crystal	symmetry	case	method	remark	E_surf [J/m^2]
TiNb2Ru3(11-20) surface	P-3m1, trigonal	8.8 Å thick	vdW-DF3-opt1	doubtful: it includes the strain energy of another functional's geometry	2.28
IrNiSi(1 0 0) surface	P4/nmm, tetragonal	12.2 Å thick	DFT (r2SCAN)	-	2.23
In3P2As(0 1 0) surface	Cc, monoclinic	6.3 Å thick	MACE-MPA-0 (machine-learned potential)	-	0.52
RuPdO4(0 1 0) surface	Cmmm, orthorhombic	9.5 Å thick	DFT (r2SCAN)	-	1.13
Ti6Al2C(1 1 1) surface	Fm-3m, cubic	18.9 Å thick	DFT (LDA)	doubtful: it includes the strain energy of another functional's geometry	2.20
SrNiCu2(10-10) surface	R-3m, rhombohedral	5.9 Å thick	hybrid DFT (HSE06)	doubtful: it includes the strain energy of another functional's geometry	1.17
Hf3ZnGa3(0 0 1) surface	C2/m, monoclinic	12.3 Å thick	PET-OMat-S (machine-learned potential)	-	1.82
Fe4PdNi5(1 1 0) surface	Pmmm, orthorhombic	4.1 Å thick	EAM (force field)	-	1.54
CuAl3(11-20) surface	R-3m, rhombohedral	4.2 Å thick	MS-B86bl	doubtful: it includes the strain energy of another functional's geometry	1.16
TaNi2Al	Fm-3m	(110) surface, 12.6 Å film	DFT (r2SCAN)	-	2.20
WNi4	I4/m	(101) surface, 11.9 Å film	DFT (r2SCAN)	-	3.10
IrRhZnSn(1 1 0) surface	F-43m, cubic	4.4 Å thick	DFT-PBEsol	-	1.54